DFT results

With rMS-RPBEl, we obtain for CmPd3 (Pm-3m) (+3% uniaxial strain along [110]) a density of states within about 0.4 eV of the Fermi level of 0.654 states/eV per atom and a largest spin moment on one atom of 6.946 μB. Calculations on orthorhombic TaV3Pd4 (Pmm2) with DFT (r2SCAN) yield a density of states within about 0.4 eV of the Fermi level of 0.840 states/eV per atom and an energy relative to the I4mm order of -9.556 meV/atom. Calculations on hexagonal AuAg2Sn3 (P63/mmc) (in the AuCu2Sn3 lattice) with DFT (r2SCAN) yield a density of states within about 0.4 eV of the Fermi level of 0.294 states/eV per atom. Calculations on rhombohedral Sn2Si5C6Ge (R3m) (at p = 5 GPa) with DFT-PBEsol yield a density of states within about 0.4 eV of the Fermi level of 0.106 states/eV per atom. Calculations on tetragonal Ru7GeSi6 (P4/mmm) with vdW-DF2 yield a density of states within about 0.4 eV of the Fermi level of 0.178 states/eV per atom. Calculations on orthorhombic Y8C2BiSb3 (Amm2) with DFT (r2SCAN) yield a density of states within about 0.4 eV of the Fermi level of 0.684 states/eV per atom. With hybrid DFT (HSE06), we obtain for hexagonal Ti5Al4 (P63/mcm) a density of states within about 0.4 eV of the Fermi level of 0.472 states/eV per atom. With hybrid DFT (HSE06), we obtain for TiNbRh6Pb4 (Cmmm) a density of states within about 0.4 eV of the Fermi level of 0.514 states/eV per atom. With vdW-DF3-opt1, we obtain for trigonal TaSi5CGe5 (P3m1) a density of states within about 0.4 eV of the Fermi level of 0.394 states/eV per atom. With DFT-PBEsol, we obtain for Cu2CdSnS3Se (Cc) a density of states within about 0.4 eV of the Fermi level of 0.325 states/eV per atom. With DFT (r2SCAN), we obtain for monoclinic Ge5Si7C4 (Pm) (at p = 5 GPa) a density of states within about 0.4 eV of the Fermi level of 0.074 states/eV per atom. With rVV10, we obtain for monoclinic NbHfPt2Te8 (C2/m) a density of states within about 0.4 eV of the Fermi level of 0.489 states/eV per atom, a shear modulus (Hill average) of 22.37 GPa, a Young's modulus (Hill average) of 56.60 GPa and a Poisson's ratio (Hill average) of 0.265.